r2SCAN meta-GGA gives MnP-type PdSi(010) + 1 adsorbed F atom per cell (periodic surface cell of 137 Å²) a mean Si-F bond length between added atoms and the substrate of 1.61 Å.